With r2SCAN, we obtain for Ni2AuIn (P6mm) a unit-cell parameter a of 5.118 Å, a c of 8.610 Å, a crystal density of 10.95 g/cm3, a ⟨dNN⟩ of 2.576 Å and a shortest interatomic distance d_min of 2.559 Å.
Calculations on a B dopant on a Ge site (site 1 of 7) in Sn5Ge7 (#156) (1 in every 21 substituted) with r2SCAN yield a unit-cell parameter a of 4.217 Å, a c of 21.17 Å, a mean distance between the dopant and its 4 nearest neighbours of 2.210 Å and a volume change per atom of -2.471 %.
Calculations on a P dopant on a Se site (site 4 of 6) in Al2GaCu3Se6 (#5) (1 in every 12 substituted) with r2SCAN yield a unit-cell parameter a of 7.888 Å, a lattice constant b of 11.02 Å, a c of 12.49 Å, a mean distance between the dopant and its 4 nearest neighbours of 2.266 Å and a volume change per atom of -0.898 %.
With r2SCAN, we obtain for SnAu2Ca5 (#69) a unit-cell parameter a of 11.25 Å, a lattice constant b of 11.25 Å and a c of 14.75 Å.
With r2SCAN, we obtain for Sc4S4Se (#2) a unit-cell parameter a of 3.718 Å, a lattice constant b of 6.495 Å, a c of 8.302 Å, a crystal density of 3.503 g/cm3, a ⟨dNN⟩ of 2.562 Å and a mean S–neighbor distance (4 nearest neighbors) of 2.584 Å.
With r2SCAN, we obtain for an Al dopant on a Pt site in In3Pt2 (#164) (1 in every 12 substituted) a unit-cell parameter a of 4.605 Å, a c of 5.545 Å, a mean distance between the dopant and its 11 nearest neighbours of 2.905 Å and a volume change per atom of 1.220 %.
Calculations on TaMo2N3 (P-31m) with r2SCAN yield a unit-cell parameter a of 4.977 Å, a c of 5.727 Å, a crystal density of 11.21 g/cm3, a ⟨dNN⟩ of 2.187 Å and a shortest interatomic distance d_min of 2.182 Å.
With r2SCAN, we obtain for a La dopant on a Sc site (14-fold site) in Sc3CAs (#63) (with 8.33% lanthanum) a unit-cell parameter a of 3.568 Å, a lattice constant b of 11.30 Å, a c of 8.937 Å, a mean distance between the dopant and its 2 nearest neighbours of 2.505 Å and a volume change per atom of 4.013 %.
With r2SCAN, we obtain for Pd2TiZr (#123) a unit-cell parameter a of 3.102 Å, a c of 7.078 Å, a crystal density of 8.583 g/cm3, a ⟨dNN⟩ of 2.741 Å and a shortest interatomic distance d_min of 2.657 Å.
Calculations on N substituting for Ge in GeSi11 (R3) (1 in 4) with r2SCAN yield a unit-cell parameter a of 6.592 Å, a c of 18.89 Å, a mean distance between the dopant and its 4 nearest neighbours of 2.009 Å and a volume change per atom of -2.923 %.
Calculations on Ga4Ag2VZr (#99) with r2SCAN yield a unit-cell parameter a of 3.869 Å, a crystal density of 7.805 g/cm3, a ⟨dNN⟩ of 2.747 Å and a mean Ag–neighbor distance (12 nearest neighbors) of 2.881 Å.
Calculations on an Ag dopant on a Sr site (4-fold site) in HfSrO3 (#63) (1 in every 8 substituted) with HSE06 yield a unit-cell parameter a of 8.140 Å, a lattice constant b of 8.177 Å, a c of 8.148 Å, a mean distance between the dopant and its 4 nearest neighbours of 2.414 Å and a volume change per atom of -0.881 %.
With HSE06, we obtain for GaSnNaF6 (#149) a unit-cell parameter a of 5.513 Å and a c of 5.018 Å.
With PBEsol, we obtain for a P dopant on an O site (next to 4 Gd) in pyrochlore Sn2Gd2O7 (1 in every 28 substituted) a unit-cell parameter a of 10.55 Å, a mean distance between the dopant and its 4 nearest neighbours of 2.480 Å and a volume change per atom of 2.780 %.
Calculations on SrPd2SnAs (P4/nmm) with r2SCAN yield a unit-cell parameter a of 4.697 Å and a c of 9.935 Å.
With r2SCAN, we obtain for a Sc dopant on an Y site in Sn3RuY (#107) (1 in every 5 substituted) a unit-cell parameter a of 4.686 Å, a c of 11.06 Å, a mean distance between the dopant and its 17 nearest neighbours of 3.624 Å and a volume change per atom of -0.190 %.